formula, symmetry, system, functional, remark, electron affinity (EA) [eV], experiment
β-PtO2, Pnnm, "(010) surface, ending in O over Pt, from the bulk band edges", r2SCAN, -, 6.37, -
MgSiAsP, Cc, "(0 1 0) surface plane, terminated by P over Si, from the bulk band edges", r2SCAN, -, 3.97, -
Ba₂CaWO₆, I4/m, "(1 1 0) surface plane, terminated by a half layer of Ba over O, from the bulk band edges", r2SCAN, -, 0.91, -
Sr2CeO4, Pbam, "(100) surface, ending in O over O and Sr, from the bulk band edges", r2SCAN, -, 2.87, -
Cd2P2O7, P-1, "(010) surface, ending in half a plane of O over O, from the bulk band edges", HSE06, -, 4.05, -
Na2MgCl4, Pbam, "(010) surface, ending in Cl over Na, from the bulk band edges", HSE06, -, 1.41, -
Cu2CoSiO5, C2/m, "(11-1) surface, ending in half a plane of Cu over Cu and O, from the bulk band edges", r2SCAN+U, -, 4.84, -
Ca₂SnSe₃, P3̄m1, "(101̄1) surface plane, terminated by a half layer of Sn over Se, from the bulk band edges", r2SCAN+rVV10, -, 2.54, -
La₄Ga₆O₁₅, Ima2, "(1 0 0) surface plane, terminated by a half layer of O over La₂Ga₂O₅, from the bulk band edges", HSE06, -, 2.53, -
ZnInAsTe, R3m, "(011̄8) surface plane, terminated by InAs over ZnTe, from the bulk band edges", r2SCAN+rVV10, -, 4.43, -
BiMnGeO₅, C2/c, "(1 1 0) surface plane, terminated by O over GeO, from the bulk band edges", r2SCAN+U, -, 4.98, -
ZnMnSiO₄, Cmcm, "(0 0 1) surface plane, terminated by a half layer of Mn over O, from the bulk band edges", r2SCAN+U, -, 3.25, -
Ba₂NdBiO₆, C2/m, "(1 1 1̄) surface plane, terminated by Ba₂O over O, from the bulk band edges", HSE06, 4f levels left out, 1.50, -
ordered InAs₀.₂₅P₀.₇₅, Amm2, "(0 1 0) surface plane, terminated by In₂AsP over In₂P₂, from the bulk band edges", r2SCAN+rVV10, -, 4.52, -
La₃YO₆, R3̄, "(213̄4) surface plane, terminated by LaO over LaO and La₂Y₂O₈, from the bulk band edges", r2SCAN, -, 0.43, -
CaAgSb, Pnma, "(1 0 1) surface plane, terminated by Sb over Ca, from the bulk band edges", r2SCAN, -, 2.83, -
CuInGa₄Se₈, P4̄2m, "(1 0 3) surface plane, terminated by Se over Se and Ga, from the bulk band edges", HSE06, -, 4.67, -
BaLaAgS₃, Cmcm, "(1 3 0) surface plane, terminated by Ag over BaS, from the bulk band edges", HSE06, -, 2.24, -
Ag₅VS₄F₂, Amm2, "(0 1 0) surface plane, terminated by Ag₂F over S, from the bulk band edges", HSE06, -, 5.12, -
EuMoO₄F, P2₁/c, "(1 0 0) surface plane, terminated by O over a half layer of O, Mo, O and O, from the bulk band edges", HSE06, -, 6.66, -
ordered AgAlSe₀.₅S₁.₅, C2, "(0 0 1) surface plane, terminated by Ag over Se, from the bulk band edges", r2SCAN, -, 3.68, -
PrSiP3, Pna21, "(010) surface, ending in P over Si2P, from the bulk band edges", r2SCAN, 4f levels left out, 5.07, -
SnO, Pmn2₁, "(1 2 0) surface plane, terminated by O over Sn, from the bulk band edges", r2SCAN+rVV10, -, 3.40, "SnO (P4/nmm): electron affinity 3.8 eV (printed film about 4 nm thick, UPS)"
BaYAgSe₃, Cmcm, "(0 0 1) surface plane, terminated by a half layer of BaAgSe over Se, from the bulk band edges", r2SCAN+rVV10, -, 3.04, -